Computed values

With r2SCAN on HSE06 geometries, we obtain for Ga on Zr's site next to a vacancy of O in monoclinic ZrO2 (P21/c) (charge -2, spin 1/2, on the O site with 3 Zr at a mean 2.09 Å, about C1 symmetry, nucleus: Zr with 6 O at 2.11 to 2.26 Å, with the most spin) (remark: not checked against measurements) a CQ(⁹¹Zr) of -49.6 MHz.